Computed values

1. carbon (space group Fd-3m, No. 227), interstitial B, charge state -1: r²SCAN + T-matrix (remark: not checked against measurements) frequency of the lowest phonon-scattering resonance, sharp or broad, determined from scattering phase shifts 12 THz